Simulation summary

DFT-PBEsol run on Nb on Hf's site in a stack of monoclinic HfO2(001) between Ti3AlC(001) electrodes, 2.2 Å from the electrode surface plane at interface 1, coordinated by 6 O, 7.5×10¹³ cm⁻² (remark: one site in one model; not checked against measurements) finished: formation energy at the electrode's Fermi level (against bcc Nb and hcp Hf) = 2.41 eV
DFT (r2SCAN) run on Al on Ti's site in a stack of monoclinic HfO2(010) between TiN(001) electrodes with 3.7 more O per nm², in the electrode's outer plane at interface 1, at a site bonded to 5 N + 1 O, 9.4×10¹³ per cm² (remark: one site in one model; not checked against measurements) finished: formation enthalpy at the electrode's Fermi energy, relative to fcc Al and hcp Ti metals = 1.42 eV
hybrid DFT (HSE06) run on oxygen vacancy in Ru(0001)/a-HfO2/Ru(0001) stack, 2.2 Å from the outermost electrode layer at interface 1, site with 3 Hf + 1 Ru nearest neighbours, areal density 10.5×10¹³ cm⁻² (remark: one site in one model; includes a wider rearrangement of the stack; run without spin; not checked against measurements) finished: defect formation energy for electrons exchanged with the electrode Fermi level, with respect to O2 molecules = 3.78 eV, E_scav(O), this site → interstitial in the electrode interior (negative = exothermic) = 4.85 eV, relocation energy of oxygen from this site to the nearest interface (negative if favorable) = 0.29 eV
DFT (r2SCAN) run on O vacancy in a stack of amorphous HfO2 and amorphous SiO2 between TiN(001) electrodes with 1.7 more O per nm², 6.5 Å from the electrode's outer plane at interface 1 (with the amorphous HfO2), in the amorphous HfO2, at a site bonded to 3 Hf, 8.6×10¹³ per cm² (remark: one site in one model; not checked against measurements) finished: defect formation energy for electrons exchanged with the electrode Fermi level, with respect to O2 molecules = 6.92 eV, E_scav(O), this site → interstitial in the electrode interior (negative = exothermic) = 8.44 eV, gettering energy of this site's O at pre-existing N vacancies in the electrode (negative = favorable) = 2.33 eV, relocation energy of oxygen from this site to the nearest interface (negative if favorable) = 2.23 eV
LAK run on interstitial Cl in an Mo(110)-electroded amorphous SiO2 stack with an areal O excess of 1.8 nm⁻², 1.9 angstrom from the electrode's outer atomic plane at interface no. 1, 8.9×10¹³ per square centimetre (remark: one site in one model; not checked against measurements) finished: defect formation energy for electrons exchanged with the electrode Fermi level, with respect to Cl2 molecules = -2.84 eV
DFT-PBEsol run on O vacancy in a stack of monoclinic HfO2(010) sandwiched between W(110) electrodes, with an excess of 5.6 O per nm², 1.8 Å from the outermost electrode layer at interface 1, site with 2 Hf + 2 W nearest neighbours, areal density 9.4×10¹³ cm⁻² (remark: one site in one model; includes a wider rearrangement of the stack; not checked against measurements) finished: defect formation energy for electrons exchanged with the electrode Fermi level, with respect to O2 molecules = 4.57 eV, E_scav(O), this site → interstitial in the electrode interior (negative = exothermic) = 4.48 eV, relocation energy of oxygen from this site to the nearest interface (negative if favorable) = 0.57 eV
hybrid DFT (HSE06) run on an O vacancy in a stack of amorphous SiO2 between Pt(111) electrodes, 1.7 Å from the electrode's outer plane at interface 2, at a site bonded to 2 Pt + 1 Si, 9.9×10¹³ per cm² (remark: one site in one model; includes a wider rearrangement of the stack; run without spin; not checked against measurements) finished: defect formation energy for electrons exchanged with the electrode Fermi level, with respect to O2 molecules = 2.08 eV, E_scav(O), this site → interstitial in the electrode interior (negative = exothermic) = 2.76 eV, relocation energy of oxygen from this site to the nearest interface (negative if favorable) = 0.95 eV
DFT (r2SCAN) run on interstitial O in a TiN(001)/m-ZrO2(010)/TiN(001) stack with an excess of 5.5 O per nm², inside the monoclinic ZrO2 film, 10.4 Å off the outer plane of electrode atoms at interface no. 1, 9.2×10¹³ defects per square centimeter (remark: one site in one model; the defect moves or rebonds away from this site; a lone defect's would differ; only one void was searched; not checked against measurements) finished: defect formation energy for electrons exchanged with the electrode Fermi level, with respect to O2 molecules = -0.51 eV
LAK run on interstitial H in an Mo(110)-electroded amorphous Al2O3 stack with an areal O excess of 6.2 nm⁻², located in the electrode at a distance of 3.3 Å from interface #1, areal concentration 8.9×10¹³ cm⁻² (remark: one site in one model; not checked against measurements) finished: defect formation energy for electrons exchanged with the electrode Fermi level, with respect to H2 molecules = 0.49 eV
LAK run on Cl on O's site in a stack of monoclinic HfO2(001) between TaN(001) electrodes, 2.2 Å from the electrode's outer plane at interface 1, at a site bonded to 2 Hf + 1 Ta, 7.5×10¹³ per cm² (remark: one site in one model; not checked against measurements) finished: E_f(E_F,electrode) relative to molecular Cl2 and molecular O2 = 5.09 eV
LAK run on O vacancy in a stack of orthorhombic Hf0.5Zr0.5O2 between TiN(111) electrodes, in Hf0.5Zr0.5O2 (orthorhombic), d = 4.4 Å from the outer electrode plane at interface 1, bonded neighbors 2 Hf + 1 Zr, 6.3x10^13 cm^-2 (remark: one site in one model; far spins add noise; not checked against measurements) finished: defect formation energy for electrons exchanged with the electrode Fermi level, with respect to O2 molecules = 6.01 eV, E_scav(O), this site → interstitial in the electrode interior (negative = exothermic) = 7.52 eV, gettering energy of this site's O at pre-existing N vacancies in the electrode (negative = favorable) = 1.25 eV, relocation energy of oxygen from this site to the nearest interface (negative if favorable) = 0.18 eV
DFT-PBEsol run on W on Al's site in a stack of amorphous Al2O3 between W(110) electrodes with 6.2 more O per nm², 2.4 Å from the electrode surface plane at interface 1, coordinated by 4 O, 8.8×10¹³ cm⁻² (remark: one site in one model; includes another atom's leaving its site; not checked against measurements) finished: formation energy at the electrode's Fermi level (against bcc W and fcc Al) = 4.99 eV